DFT results

When the (011̄2) surface plane of magnesium orthotellurate (#148) is calculated with r2SCAN, the specific surface energy is 1.35 J/m^2.

When the (001) surface plane of barium zirconium oxide Ba₄Zr₃O₁₀ (#139) is calculated with r2SCAN, the specific surface energy is 0.58 J/m^2.

We ran r2SCAN on the (010) surface of NbVCr (Imma) and found that its specific surface energy is 2.82 J/m^2.

We ran r2SCAN on the (001) surface of Mn2Pd5Zn (Pbam) and found that its specific surface energy is 1.65 J/m^2.

We ran r2SCAN on the (210) surface of La2SnO5 (Pnma) and found that its specific surface energy is 0.77 J/m^2.

When the (211) surface plane of lutetium nickel arsenide LuNi₄As₂ (#136) (no spin) is calculated with r2SCAN, the specific surface energy is 1.46 J/m^2.

When the (102) surface plane of intermetallic PaRhAl₅ (#123) is calculated with r2SCAN, the specific surface energy is 1.75 J/m^2.

When the (111) surface plane of yttrium disilicide (#65) is calculated with r2SCAN, the specific surface energy is 0.85 J/m^2.

When the (101̄3) surface plane of intermetallic SrIn₂ (#194) is calculated with r2SCAN+rVV10, the specific surface energy is 0.90 J/m^2.

When the (112̄1) surface plane of cesium mercury oxide Cs₆HgO₂ (#162) is calculated with r2SCAN+rVV10, the specific surface energy is 0.16 J/m^2.

We ran r2SCAN+rVV10 on the (202̄1) surface plane of dihafnium sulfide (#194) and found that its specific surface energy is 2.14 J/m^2.

We ran r2SCAN on the (001) surface plane of hafnium nickel silicide HfNi₂Si₃ (#139) (no spin) and found that its specific surface energy is 1.16 J/m^2.

When the (111) surface of L12 Mn3Sb (Pm-3m) is calculated with r2SCAN, the specific surface energy is 0.95 J/m^2.

We ran r2SCAN on the (111) surface plane of intermetallic Y₄PdZn (#216) and found that its specific surface energy is 1.09 J/m^2.

We ran r2SCAN+rVV10 on the (1̄12) surface plane of bismuth oxide Bi₄O₇ (#2) (remark: perhaps lowered by a distortion) and found that its specific surface energy is 0.83 J/m^2.

When the (121) surface plane of lithium gold sulfide Li₃AuS₂ (#72) is calculated with r2SCAN, the specific surface energy is 0.45 J/m^2.

We ran r2SCAN+rVV10 on the (100) surface plane of lead tin telluride Pb₇SnTe₈ (#225) and found that its specific surface energy is 0.35 J/m^2.

When the (20-1) surface of Sr3CaTi4O12 (C2) is calculated with r2SCAN, the specific surface energy is 1.17 J/m^2.

When the (110) surface of Sr6Sb3O (Cmc21) is calculated with r2SCAN+rVV10, the specific surface energy is 0.53 J/m^2.

We ran r2SCAN on the (010) surface of Ag2AsSe3 (P-1) and found that its specific surface energy is 0.14 J/m^2.

When the (110) surface plane of intermetallic La₁₂Ni₆Zn (#204) (no spin) is calculated with r2SCAN, the specific surface energy is 0.80 J/m^2.

When the (11-23) surface of YAl3Ge3 (R-3) is calculated with r2SCAN, the specific surface energy is 0.71 J/m^2.

When the (010) surface plane of tantalum nickel selenide Ta₂Ni₃Se₈ (#55) (no spin) is calculated with r2SCAN, the specific surface energy is 0.23 J/m^2.

When the (105) surface plane of potassium strontium copper telluride KSrCu₂Te₄ (#107) is calculated with r2SCAN+rVV10 (remark: perhaps lowered by a distortion), the specific surface energy is 0.44 J/m^2.